First-principles data

| compound | symmetry | system | method | net atomic charge from Bader analysis for one O atom 2.8 Å from the center of the defect [e] | net atomic charge from Bader analysis for one Hf atom 3.1 Å from the center of the defect [e] | net atomic charge from Bader analysis for one O atom 3.1 Å from the center of the defect [e] | net atomic charge from Bader analysis for one O atom 3.2 Å from the center of the defect [e] | net atomic charge from Bader analysis for one O atom 3.4 Å from the center of the defect [e] | net atomic charge from Bader analysis for one O atom 3.5 Å from the center of the defect [e] |
|---|---|---|---|---|---|---|---|---|---|
| monoclinic hafnium oxide | P21/c | Sr_Hf–Cu_i pair, charge -1 | DFT-r2SCAN | -1.35 | 2.56 | -1.36 | -1.30 | -1.34 | -1.31 |